{"formula": "CrTa3W4", "sg": "#123", "case": "(110) slab, film 11.1 angstroms in thickness", "xc": "PBEsol", "density of states within about 0.2 eV of the Fermi level [states/eV per atom]": 0.706}
{"formula": "Al2Ba2Zn", "sg": "#71", "xc": "LDA", "density of states within about 0.2 eV of the Fermi level [states/eV per atom]": 0.879}
{"formula": "calcium ruthenium trioxide", "sg": "#167", "case": "(11-20) slab, film 11.0 angstroms in thickness", "xc": "r2SCAN", "density of states within about 0.2 eV of the Fermi level [states/eV per atom]": 0.260, "spin polarisation near the Fermi level [%]": -99.26, "largest spin moment on one atom [μB]": 1.207}
{"formula": "MoTi4", "sg": "#87", "case": "(101) slab, film 8.7 angstroms in thickness", "xc": "PBEsol", "density of states within about 0.2 eV of the Fermi level [states/eV per atom]": 1.371}
{"formula": "Ru3Ti4W", "sg": "#123", "case": "(110) slab, film 10.8 angstroms in thickness", "xc": "HSE06", "density of states within about 0.2 eV of the Fermi level [states/eV per atom]": 0.699}
{"formula": "BaCo2Ga5", "sg": "#71", "case": "(100) slab, film 10.1 angstroms in thickness", "xc": "HSE06", "density of states within about 0.2 eV of the Fermi level [states/eV per atom]": 0.457}
{"formula": "Y2IrNi", "sg": "Fm-3m", "case": "(110) surface, 11.9 Å film", "xc": "HSE06", "density of states within about 0.2 eV of the Fermi level [states/eV per atom]": 0.437}
{"formula": "erbium monosulfide", "sg": "#225", "xc": "HSE06", "remark": "not the ground state", "density of states within about 0.2 eV of the Fermi level [states/eV per atom]": 2.040, "spin polarisation near the Fermi level [%]": -89.46, "largest spin moment on one atom [μB]": 2.560}
{"formula": "Pt2Rh", "case": "(001) surface slab, thickness of about 12 Å, with substitution of the outermost Pt by Ni", "xc": "PBEsol", "density of states within about 0.2 eV of the Fermi level [states/eV per atom]": 1.840, "spin polarisation near the Fermi level [%]": -7.07, "largest spin moment on one atom [μB]": 0.734}
{"formula": "Zr3TiN4", "sg": "I4/mmm", "xc": "optB88-vdW", "density of states within about 0.2 eV of the Fermi level [states/eV per atom]": 0.380}
{"formula": "Al4NiRh5", "sg": "#123", "xc": "r2SCAN+rVV10", "density of states within about 0.2 eV of the Fermi level [states/eV per atom]": 0.337, "spin polarisation near the Fermi level [%]": -46.42, "largest spin moment on one atom [μB]": 1.094}
{"formula": "CoMoNbTi", "sg": "#44", "case": "(100) slab, film 8.0 angstroms in thickness", "xc": "r2SCAN", "remark": "doubtful", "density of states within about 0.2 eV of the Fermi level [states/eV per atom]": 0.957}
{"formula": "MoPd2", "sg": "#63", "case": "(110) slab, film 8.3 angstroms in thickness", "xc": "LDA", "density of states within about 0.2 eV of the Fermi level [states/eV per atom]": 1.094}
{"formula": "BaRh2Zn", "sg": "R-3m", "xc": "PBEsol", "density of states within about 0.2 eV of the Fermi level [states/eV per atom]": 0.665, "mean Fermi velocity [10⁵ m/s]": 2.178}
{"formula": "BaMg5Pt2", "sg": "#71", "case": "(100) slab, film 10.8 angstroms in thickness", "xc": "r2SCAN+SOC", "remark": "doubtful", "density of states within about 0.2 eV of the Fermi level [states/eV per atom]": 0.448}
{"formula": "Ru2CoAl3", "sg": "P4/nmm", "case": "(100) surface, 10.4 Å film", "xc": "r2SCAN", "density of states within about 0.2 eV of the Fermi level [states/eV per atom]": 0.711}
{"formula": "GaMnRh2", "sg": "#225", "xc": "PBEsol", "density of states within about 0.2 eV of the Fermi level [states/eV per atom]": 0.631, "mean Fermi velocity [10⁵ m/s]": 2.189, "spin polarisation near the Fermi level [%]": 86.78, "largest spin moment on one atom [μB]": 3.405}
{"formula": "GaMnSn", "case": "(001) surface slab, thickness of about 12 Å, with substitution of the outermost Sn by In", "xc": "HISS", "density of states within about 0.2 eV of the Fermi level [states/eV per atom]": 0.346, "spin polarisation near the Fermi level [%]": -12.23, "largest spin moment on one atom [μB]": 3.953}
{"formula": "AlCoCuNi", "sg": "#216", "xc": "r2SCAN", "density of states within about 0.2 eV of the Fermi level [states/eV per atom]": 0.652, "mean Fermi velocity [10⁵ m/s]": 3.003}
{"formula": "CoSnTi4", "sg": "#124", "case": "(101) slab, film 8.0 angstroms in thickness", "xc": "LDA", "density of states within about 0.2 eV of the Fermi level [states/eV per atom]": 1.386}
{"formula": "COTi2", "sg": "#141", "case": "(110) slab, film 9.0 angstroms in thickness", "xc": "r2SCAN", "density of states within about 0.2 eV of the Fermi level [states/eV per atom]": 0.367}
{"formula": "YPt2Pd3", "sg": "R-3m", "case": "(0001) surface, 21.1 Å film", "xc": "vdW-DF3-opt1", "density of states within about 0.2 eV of the Fermi level [states/eV per atom]": 0.825}
{"formula": "RhCo", "sg": "P4/mmm", "xc": "r2SCAN", "density of states within about 0.2 eV of the Fermi level [states/eV per atom]": 0.828, "mean Fermi velocity [10⁵ m/s]": 4.763, "spin polarisation near the Fermi level [%]": -53.00, "largest spin moment on one atom [μB]": 2.233}
{"formula": "Co2Mn3", "sg": "#12", "case": "(110) slab, film 8.8 angstroms in thickness", "xc": "LDA", "remark": "doubtful", "density of states within about 0.2 eV of the Fermi level [states/eV per atom]": 1.657}